Calculations on wurtzite GaN with Y on 33.3% of the cation sites ((0001) film at -1% biaxial strain, one quasi-random Ga32Y16N48 cell, uniform polarization reversal through the layered hexagonal structure) with DFT-r2SCAN yield a spontaneous polarization P_s (half the switched charge along c) of 111.3 μC/cm2. Calculations on Ga0.75Sc0.25N (wurtzite), Al content 25% of cation sites (cell relaxed to zero stress, single Ga24Sc12Al12N48 SQS, all units switched together via the layered hexagonal phase) with DFT (LDA) yield a spontaneous polarization P_s (half the switched charge along c) of 122.1 μC/cm2. With r2SCAN+rVV10, we obtain for wurtzite ZnO ((0001) film at -3% biaxial strain, uniform polarization reversal through the layered hexagonal structure) a spontaneous polarization P_s (half the switched charge along c) of 99.2 μC/cm2, a mean displacement of the anion sublattice relative to the cation sublattice of 1.459 Å and an average effective charge carried by an anion during switching of -1.93 e. Calculations on GaN (wurtzite), Gd content 8.33% of cation sites ((0001) film with ε_xx = ε_yy = -2% in the film plane, one Ga44Gd4N48 SQS supercell, all dipoles reversed together via the layered hexagonal structure) with r2SCAN+rVV10 yield a spontaneous polarization P_s (half the switched charge along c) of 136.0 μC/cm2, a mean displacement of the anion sublattice relative to the cation sublattice of 1.343 Å and an average effective charge carried by an anion during switching of -2.91 e. Calculations on GaN (wurtzite), Y content 16.7% of cation sites ((0001) film with ε_xx = ε_yy = -1% in the film plane, one Ga40Y8N48 SQS supercell, all dipoles reversed together via the layered hexagonal structure) with DFT (LDA) yield a spontaneous polarization P_s (half the switched charge along c) of 127.7 μC/cm2. With DFT-PBEsol, we obtain for ZnO (wurtzite), Mg content 41.7% of cation sites (cell relaxed to zero stress, single Zn28Mg20O48 SQS, all units switched together via the layered hexagonal phase) a spontaneous polarization P_s (half the switched charge along c) of 81.6 μC/cm2. Calculations on wurtzite Al0.75Sc0.25N with B on 8.33% of the cation sites ((0001) film at 0% biaxial strain, one quasi-random Al32Sc12B4N48 cell, uniform polarization reversal through the layered hexagonal structure) with DFT (LDA) yield a spontaneous polarization P_s (half the switched charge along c) of 122.1 μC/cm2. Calculations on wurtzite-type GaN (ε = +2% (biaxial), (0001) film, collective wurtzite-to-wurtzite inversion via the layered-hexagonal geometry) with r2SCAN+rVV10 yield a spontaneous polarization P_s (half the switched charge along c) of 126.8 μC/cm2, a mean displacement of the anion sublattice relative to the cation sublattice of 1.214 Å and an average effective charge carried by an anion during switching of -3.04 e. With DFT (LDA), we obtain for wurtzite AlN ((0001) film at -3% biaxial strain, uniform polarization reversal through the layered hexagonal structure) a spontaneous polarization P_s (half the switched charge along c) of 151.7 μC/cm2. Calculations on GaN (wurtzite), Y content 8.33% of cation sites ((0001) film with ε_xx = ε_yy = -3% in the film plane, one Ga44Y4N48 SQS supercell, all dipoles reversed together via the layered hexagonal structure) with DFT (LDA) yield a spontaneous polarization P_s (half the switched charge along c) of 143.7 μC/cm2. Calculations on Al0.67Sc0.33N (wurtzite), Ga content 8.33% of cation sites ((0001) film with ε_xx = ε_yy = -3% in the film plane, one Al28Sc16Ga4N48 SQS supercell, all dipoles reversed together via the layered hexagonal structure) with DFT (LDA) yield a spontaneous polarization P_s (half the switched charge along c) of 130.5 μC/cm2. Calculations on Al0.75Sc0.25N (wurtzite), Ga content 25% of cation sites (cell relaxed to zero stress, single Al24Sc12Ga12N48 SQS, all units switched together via the layered hexagonal phase) with DFT-r2SCAN yield a spontaneous polarization P_s (half the switched charge along c) of 119.9 μC/cm2. With r2SCAN+rVV10, we obtain for w-Al0.75Sc0.25N:(Zn,O) with Zn substituting 2.08% of cations and O substituting 2.08% of anions (cell relaxed to zero stress, single Al35Sc12ZnN47O SQS, all units switched together via the layered hexagonal phase) a spontaneous polarization P_s (half the switched charge along c) of 117.3 μC/cm2, a mean displacement of the anion sublattice relative to the cation sublattice of 1.108 Å and an average effective charge carried by an anion during switching of -2.97 e. With DFT (LDA), we obtain for ZnO (wurtzite), Mg content 16.7% of cation sites ((0001) film with ε_xx = ε_yy = -3% in the film plane, one Zn40Mg8O48 SQS supercell, all dipoles reversed together via the layered hexagonal structure) a spontaneous polarization P_s (half the switched charge along c) of 100.5 μC/cm2. With DFT-r2SCAN, we obtain for GaN (wurtzite), Sc content 16.7% of cation sites ((0001) film with ε_xx = ε_yy = -1% in the film plane, one Ga40Sc8N48 SQS supercell, all dipoles reversed together via the layered hexagonal structure) a spontaneous polarization P_s (half the switched charge along c) of 130.0 μC/cm2. Calculations on polar orthorhombic Hf0.5Zr0.5O2 (space group Pca2₁) (zero stress, single Hf16Zr16O64 SQS cell, homogeneous polarization switching with polar and spacer layers interchanged) with DFT-PBEsol (remark: not checked against measurements) yield a spontaneous polarization P_s (half the switched charge along c) of 54.5 μC/cm2. Calculations on AlN (wurtzite), Gd content 33.3% of cation sites ((0001) film with ε_xx = ε_yy = 0% in the film plane, one Al32Gd16N48 SQS supercell, all dipoles reversed together via the layered hexagonal structure) with DFT-r2SCAN yield a spontaneous polarization P_s (half the switched charge along c) of 108.2 μC/cm2. Calculations on Al0.83Sc0.17N (wurtzite), Y content 8.33% of cation sites (cell relaxed to zero stress, single Al36Sc8Y4N48 SQS, all units switched together via the layered hexagonal phase) with r2SCAN+rVV10 yield a spontaneous polarization P_s (half the switched charge along c) of 114.9 μC/cm2, a mean displacement of the anion sublattice relative to the cation sublattice of 1.097 Å and an average effective charge carried by an anion during switching of -3.00 e. With DFT-PBEsol, we obtain for Al0.67Sc0.33N (wurtzite), Y content 4.17% of cation sites (cell relaxed to zero stress, single Al30Sc16Y2N48 SQS, all units switched together via the layered hexagonal phase) a spontaneous polarization P_s (half the switched charge along c) of 103.3 μC/cm2. Calculations on GaN (wurtzite), B content 8.33% of cation sites ((0001) film with ε_xx = ε_yy = +3% in the film plane, one Ga44B4N48 SQS supercell, all dipoles reversed together via the layered hexagonal structure) with r2SCAN+rVV10 yield a spontaneous polarization P_s (half the switched charge along c) of 127.8 μC/cm2, a mean displacement of the anion sublattice relative to the cation sublattice of 1.172 Å and an average effective charge carried by an anion during switching of -3.06 e. With DFT-r2SCAN, we obtain for AlN (wurtzite), Sc content 20.8% of cation sites (cell relaxed to zero stress, single Al38Sc10N48 SQS, all units switched together via the layered hexagonal phase) a spontaneous polarization P_s (half the switched charge along c) of 120.9 μC/cm2. With r2SCAN+rVV10, we obtain for AlN (wurtzite), Sc content 27.1% of cation sites ((0001) film with ε_xx = ε_yy = +1% in the film plane, one Al35Sc13N48 SQS supercell, all dipoles reversed together via the layered hexagonal structure) a spontaneous polarization P_s (half the switched charge along c) of 109.7 μC/cm2, a mean displacement of the anion sublattice relative to the cation sublattice of 1.027 Å and an average effective charge carried by an anion during switching of -3.04 e. Calculations on ZnO (wurtzite), Mg content 33.3% of cation sites ((0001) film with ε_xx = ε_yy = -3% in the film plane, one Zn32Mg16O48 SQS supercell, all dipoles reversed together via the layered hexagonal structure) with DFT (LDA) yield a spontaneous polarization P_s (half the switched charge along c) of 98.6 μC/cm2. With DFT (LDA), we obtain for Al0.67Sc0.33N (wurtzite), Y content 2.08% of cation sites (cell relaxed to zero stress, single Al31Sc16YN48 SQS, all units switched together via the layered hexagonal phase) a spontaneous polarization P_s (half the switched charge along c) of 106.7 μC/cm2.